* CuNbO3F [P-1], bands: r2scan, kelvin: 600: r2SCAN+DMFT on the frontier bands at 600 K, paramagnetic Eg from paramagnetic frontier-band DMFT 3.6 eV, long-lived local moment along one axis from paramagnetic DMFT on the frontier bands 1 Bohr magnetons
* TiTcB2 [Pnma]: r2SCAN shear modulus 123 GPa, tensile modulus 319 GPa
* intermetallic In5Bi3 [I4/mcm]: r2SCAN, from the optical spectrum Drude plasma frequency 4.17 eV
* K2SiAs2 [Ibam], (130) surface plane: r2SCAN γ_surf 0.3 J m-2
* BeTe [F-43m]: r2SCAN+rVV10 crystal density 5.06 g/cm3, E_hull (compound itself excluded from the hull) -461 meV per atom, crystal binding energy relative to isolated atoms 3.66 eV per atom; vs experiment: density 5.09 g/cm³, cohesive energy 661 kJ/mol (heats of formation)
* K3NdSb2O6 [P-3]: HSE06 (remark: 4f levels left out) theoretical energy band gap 3.9 eV
* intermetallic LaScHg [P4/nmm]: r2SCAN volume per atom 28 A^3/atom
* ZnAl2GeN4 [I-42m]: r2SCANh, of the electrons alone, at long wavelengths birefringence δ 0.001, index of refraction (n) 2.158
* cadmium indium molybdenum selenide (Cd2InMo3Se8) [R-3m]: r2SCAN theoretical energy band gap 1.0 eV
* scandium vanadium oxide (Sc7V9O24) [P1]: r2SCAN+U with independent particles and r2SCAN+U's gap, at long wavelengths IPA birefringence Δn(0) in the static limit 0.083, static refractive index in the independent-particle approximation 2.29
* C49 titanium disilicide [Cmcm]: the RPA on formation and cohesion (on r2SCAN's orbitals) cohesive energy E_coh from ACFDT-RPA 4.97 eV per atom
* monoclinic GaAlO3: r2SCANh net magnetic moment μ 0.0 μB/atom